Simulation summary

CHNH surface species on an MoSi$_{2}$(112) slab (tetragonal, Si-terminated) was studied in optB88-vdW//rev-vdW-DF2 (remark: the same calculation in rev-vdW-DF2 missed its lab check), where its formation energy w.r.t. CH$_{4}$(g) + NH$_{3}$(g) + H$_{2}$(g) equals 1.45 eV.

Within DFT-r2SCAN, N on O's site in amorphous In-Ga-Zn oxide (In:Ga:Zn = 2:1:2) (at an O site originally bonded to Zn at 2.03 Å, Zn at 2.08 Å, In at 2.11 Å, In at 2.25 Å, Fermi level at the conduction band minimum, against ½N2 and ½O2) (remark: a learned potential made the glass; not checked against measurements, and a related check on crystals missed; one site in one model) is found to have an E^f (q = -1) of 4.15 eV.